Computed values

Calculations on hexagonal MgLaTl in P6̄2m, hexagonal (-1.6% [112̄0] uniaxial strain) with PBEsol yield an average transverse strain of 0.432 %.
Calculations on trigonal ZrVS₄ in P3̄m1, trigonal (biaxial ε∥ = -0.5%, (0001) plane) with PBE+D3(BJ) (remark: doubtful) yield an electronic DOS in a window of about ±0.2 eV centered on the Fermi energy of 0.275 states/eV per atom and a spin polarization ratio near the Fermi energy of 74.09 %.
Calculations on monoclinic Ni₃Sn₂Bi₂ in Cm, monoclinic with LDA (remark: doubtful: the k-mesh, or the interpolation on it, may be too coarse) yield an electronic DOS in a window of about ±0.2 eV centered on the Fermi energy of 0.442 states/eV per atom.
Calculations on trigonal tricalcium diphosphide (Ca₃P₂) in P3̄m1, trigonal (-2% [112̄0] uniaxial strain) with PET-OMat-S (machine-learned potential) yield a strain energy Es of 1.476 meV atom⁻¹ and a σ (uniaxial, tension positive) of -0.883 GPa.